Simulation summary

Within SCAN+rVV10, Al2In2N2PAs (space group P1) is found to have an energy of mixing from In4N2PAs and Al4N2PAs in the I-4 structure of -16.42 meV/atom.
triclinic Al3 As1 In1 N2 P1 (space group P1, no. 1) was studied in LDA, where its energy of mixing from In4N2PAs and Al4N2PAs in the I-4 structure equals -5.192 meV/atom.